First-principles data

## OH-terminated amorphous Al2O3 (7.2 OH nm⁻²), reaction O-H* + Mo(PhEt)2 → O-Mo(PhEt)(PhEt·H)* (Mo(PhEt)2 = bis(ethylbenzene)molybdenum) at a full inhibitor layer of (dimethylamino)trimethylsilane (bound by SiMe3(NMe2) + H* → SiC3H9* + C2H7N; 2.7 per nm²), less one molecule per cell,, slab cell with a surface area of 1.11 nm²
r²SCAN+rVV10 results
remark: one patch of a glass that a learned potential made; the slab has a lower form
Bader charge of the reacting O atom at the transition state: -1.36 e
Bader charge of the reacting H atom at the transition state: 0.37 e
Bader charge of the reacting Mo atom at the transition state: 1.27 e
Bader charge of the reacting C atom at the transition state: -0.12 e

## amorphous SiO2 (4.1 OH/nm²), etch step (*O)2SiF2 + HCl(g) → (*O)SiClF2 + *OH (HCl breaking the Si-O back bond), Si site, starting bonds (Å): F 1.58, F 1.58, O 1.59, O 1.61, cell 1.45 nm²
r²SCAN+rVV10 results
remark: one patch of a glass that a learned potential made; one site of one small amorphous model; the reference surface relaxed to a lower form; the surface is metastable, as it has a lower form
Bader charge of the reacting O atom at the transition state: -1.58 e
Bader charge of the reacting Si atom at the transition state: 3.34 e
Bader charge of the reacting Cl atom at the transition state: -0.68 e
Bader charge of the reacting H atom at the transition state: 0.64 e

## OH-terminated amorphous HfO2 (6.7 OH nm⁻²), reaction O-H* + Ru(EtCp)2 → O-Ru(EtCp)* + EtCpH (Ru(EtCp)2 = bis(ethylcyclopentadienyl)ruthenium) at a full inhibitor layer of butylphosphonic acid (bound by BuPO3H2 + OH* → PC4H10O3* + H2O; 3.3 per nm²), less one molecule per cell,, slab cell with a surface area of 1.19 nm²
r²SCAN+rVV10 results
remark: an unconfirmed saddle; one patch of a glass that a learned potential made
Bader charge of the reacting O atom at the transition state: -1.25 e
Bader charge of the reacting H atom at the transition state: 0.06 e
Bader charge of the reacting Ru atom at the transition state: 0.81 e
Bader charge of the reacting C atom at the transition state: 0.04 e